Calculated properties

[optPBE-vdW] tetragonal BaSr3Pd (I4mm) (remark: doubtful: it includes the strain energy of another functional's geometry): formation energy per atom = -0.32 eV per atom
[PBEsol] tetragonal SrRu2GeAs (I4mm): density of states within about 0.2 eV of the Fermi energy = 0.508 states/eV per atom, polycrystalline shear modulus in the Voigt-Reuss-Hill approximation = 62.61 GPa, Hill Young's modulus E_H = 154.9 GPa, C11 = 206.1 GPa, C12 = 79.76 GPa, C13 = 58.25 GPa
[HSE06] Ba2MgF6, (100)-oriented slab, about 8 Å thick, orientation given in the ordered crystal's axes, with chlorine in place of the outermost fluorine: computed bandgap = 6.39 eV
[HISS] LiMnF4 (P21/c), (010) surface, 11.6 Å film: computed bandgap = 5.21 eV
[LDA] tetragonal Mg2Ir5CuB2 (P4/mbm), platinum replacing iridium (Pt_Ir) (4-fold site), 1 of 20 replaced (remark: doubtful): density of states within about 0.4 eV of the Fermi energy = 0.481 states/eV per atom
[r2SCAN] monoclinic CsInBr2 (C2/c): CBM effective mass = 0.71 mₑ
[PET-OMat-S (machine-learned potential)] rhombohedral BaCuZn2 (R3m) (remark: without LO-TO splitting): top zone-centre optical mode = 184 cm^-1
[vdW-DF3-opt1] orthorhombic AgCu6 (Immm): density of states within about 0.2 eV of the Fermi energy = 0.278 states/eV per atom
[PBEsol] trigonal Rb2YScS4 (P-3m1), (11-20) surface plane, thickness t = 5.9 Å: E_surf = 0.67 J m⁻²
[r2SCAN] orthorhombic Pd11PtAl4 (Amm2) (remark: doubtful: it includes the strain energy of another functional's geometry): formation energy per atom = -0.65 eV per atom
[MS1] rhombohedral Ge4SSeTe2 (R3m), neutral selenium monovacancy (V_Se), 32-atom cell, μ_i = μ_i(pure element) (remark: doubtful: it includes the strain energy of another functional's geometry): formation enthalpy = 1.49 eV
[r2SCAN] triclinic CsKScInO4 (P-1): computed bandgap = 3.20 eV